First-principles data

clean tungsten (110) surface, (cyclopentadienyl)tris(dimethylamido)hafnium adsorbed on a full inhibitor layer of aniline (bound by aniline → C6H6N* + ½ H2; 2.0 per nm²), supercell area of 1.48 nm² by r2SCAN+rVV10 (remark: its electronic state is in doubt) => shortest distance from the molecule's H to the surface's W 2.94 angstrom, height of the precursor Hf atom above the topmost heavy atom of the undisturbed layer 3.3 angstrom, q_Bader of the adsorbed molecule -0.05 e